Computed values

tetragonal NiRuAs in P4/nmm, tetragonal | DFT (r2SCAN) | net magnetic moment 0.3 μB/atom
orthorhombic LiFeS<sub>2</sub> in Pna2<sub>1</sub>, orthorhombic | DFT (PBE) | net magnetic moment 0.0 μB/atom
LiFe6Zn2Ge4 in P6/mmm | DFT (r2SCAN) (remark: the magnetic order is undecided) | net magnetic moment 0.0 μB/atom
LiFe(SO4)2 in P21/c | DFT (r2SCAN) | net magnetic moment 0.0 μB/atom